Calculated properties

With r2SCAN on HSE06 geometries, we obtain for an interstitial cobalt atom (Co_i) in alpha-aluminum(III) oxide in R-3c (charge +1, spin 1, about S6 symmetry, nucleus: Al with 6 O at 1.84 to 1.97 Å, 3.68 Å from the atom with the most spin, mean of 6 alike) (remark: the sign means little, as η is near 1) an aluminum-27 nuclear quadrupole coupling eQV_zz/h of -2.13 MHz.
With rev-vdW-DF2, we obtain for the band of the scissor of OH2 bonded to La (one mode per cell) at the reacting site after the step La-O-H* + Hf(NMe2)4 → La-O-Hf(NMe2)3* + HNMe2 (earlier: LaCp3 binds at O-H and loses Cp as CpH, then H2O replaces the grafted group's Cp with OH, releasing CpH (twice)) on Q³ α-cristobalite SiO2(101) surface (4.9 SiOH nm⁻²) (A_cell = 1.6 nm²) (remark: such values missed their lab check in r2SCAN+rVV10; other bonds also changed, which the equation doesn't show; the product may have lower forms) a harmonic wavenumber of 1562 cm-1.
Calculations on SiF2I(a) → SiF2(a) + I(a) on CoSi2(110)-Co/Si with r2SCAN+rVV10//rev-vdW-DF2 (remark: not checked against measurements) yield a ΔrE for separately adsorbed species of -0.07 eV.
Calculations on a niobium dopant on a beryllium site (Nb_Be) in wurtzite beryllium monoxide (Δμi = 0 for all elements, relative to the elemental phases) with r2SCAN with HSE06 band edges (remark: not converged with the cell's size; not checked against measurements) yield an E_form (EF at midgap) of 7.08 eV and a lowest-formation-energy charge state at midgap of 1 e.
With rev-vdW-DF2, we obtain for a cluster of 3 Mg atoms on pristine, unpassivated wurtzite ZnO(10-10) (no reaction with the surface) (remark: the same calculation in r2SCAN+rVV10 missed its lab check; a larger cell may hold a lower, longer shape; rests on an intact structure that is metastable against reacting with the surface) a heaped or upright form energy, taken relative to the flat-lying form of 0.49 eV.
With harmonic transition-state theory on RPBE//rev-vdW-DF2, we obtain for Ir(CH2CHCH2)(CH2CHCH)(a) → Ir(CH2CHCH2)(a) + CH2CHCH(a) on the iridium (100) surface a log10 k_fwd (s⁻¹) at 200 °C of 9.3, a log10 k_fwd (s⁻¹) at 300 °C of 10.0, a log10 k_fwd (s⁻¹) at 400 °C of 10.5 and a log10 of the backward rate constant in site⁻¹ s⁻¹ at 300 °C and unit coverages of 10.2.
With rev-vdW-DF2//r2SCAN+rVV10, we obtain for the reaction SiH3Cl(g) → SiH2Cl* + H* (dissociative adsorption) at the two atoms of one dimer (bare Ge and bare Ge) on Ge(001)-(2×1) with all other surface sites capped by Cl (lateral cell area of 2.56 nm²) (remark: not checked against measurements) an E_ads of the unreacted molecule (negative = bound) of -0.52 eV and an E(product) − E(separated reactants) of -1.35 eV.
Calculations on an O atom (bonded to 2 Si at 1.61 to 1.62 Å with an angle of 130°; 3.0 Å from the defect's centre; 1.8 Å into the amorphous Si2N2O from the interface) at a Si dangling bond (backed by three Si) with added F (charge 0; 0.3 Å into the Si from the interface) in a stack of Si(001)–Si2N2O interface with PBEsol ΔSCF on HSE06 geometries (remark: atoms' shifts narrowly missed their lab check; one small model of the interface) yield a ΔBE(O 1s) vs. the interior mean of defect-free amorphous Si2N2O of 0.42 eV, an oxygen 1s chemical shift excluding final-state screening, referred to the average photoemission line inside the amorphous Si2N2O film without the defect of 0.41 eV and a core-hole screening part of the oxygen 1s XPS peak shift from the mean position inside the defect-free amorphous Si2N2O layer of 0.01 eV.